Ti8C5 (R-3m), Si substituting for C (site 3 of 3), 1 out of 10
functional: PET-MAD-S 1.6 (machine-learned potential)
substitution energy: 4.03 eV

ζ-Cu10Sn3 (P63/m), Al substituting for Sn, 1 out of 6
functional: DFT-PBEsol
remark: doubtful
substitution energy: -0.66 eV

Ti3FeAl3Si2 (P31m), As substituting for Si, 1 out of 6
functional: rMS-RPBEl
remark: doubtful: it includes the strain energy of another functional's geometry
substitution energy: -0.07 eV

D019 Fe3Ga (P63/mmc), Ru substituting for Fe, 1 in 18
functional: PET-OMat-S (machine-learned potential)
substitution energy: 0.25 eV

Au6Cu5 (Immm), Cd substituting for Au (next to 5 Au and 6 Cu), 1 out of 18
functional: DFT-PBEsol
substitution energy: -0.15 eV

Ba2ZrSnO6 (Fm-3m), As substituting for O, 1 out of 24
functional: r²SCAN+D3(BJ)
substitution energy: 8.75 eV

Ni5AsTe2, P substituting for As in a sheet, 1 out of 4
functional: PET-OMat-S (machine-learned potential)
substitution energy: -0.66 eV

Nb5Si3 (Fmmm), Ga substituting for Nb (site 1 of 3), 1 out of 20
functional: DFT-PBEsol
substitution energy: 1.91 eV

HfZrTa2Se8 (Cm), V substituting for Ta (site 2 of 2), 1 in 4
functional: r²SCAN+rVV10
remark: doubtful
substitution energy: -0.16 eV

ordered In0.5Al0.5P0.75As0.25 (Fmm2), Ge substituting for As, 1 out of 4
functional: DFT (LDA)
remark: doubtful: it includes the strain energy of another functional's geometry
substitution energy: 1.68 eV

hexagonal WSi2 (P6222), Tl substituting for Si, 1 in 18
functional: DFT-HSE06
remark: doubtful: it includes the strain energy of another functional's geometry
substitution energy: 3.78 eV

KCd2Zn2As3 (R-3m), Se substituting for As (4-fold site), 1 out of 12
functional: MS-B86bl
remark: doubtful: it includes the strain energy of another functional's geometry
substitution energy: -0.22 eV

SbTeBr (P3m1), As substituting for Te, 1 out of 9
functional: vdW-DF3-opt2
remark: doubtful: it includes the strain energy of another functional's geometry
substitution energy: 0.88 eV

ordered InP0.5As0.25Sb0.25 (I-4), Se substituting for P (site 1 of 2), 1 out of 10
functional: DFT-PBEsol
remark: doubtful
substitution energy: -0.33 eV

Mg2TiGa (P4/mmm), Sc substituting for Ti, 1 in 8
functional: DFT-PBEsol
substitution energy: -0.59 eV

ScPt2Ag (I4/mmm), Cd substituting for Ag, 1 out of 8
functional: vdW-DF-C09
remark: doubtful: it includes the strain energy of another functional's geometry
substitution energy: -0.53 eV